BP (space group R3m) / HSE / formation energy per atom: -0.49 eV per atom; vs lab value: BP (cubic, F-43m): formation enthalpy -29 kcal/mol (295 K, from violet phosphorus)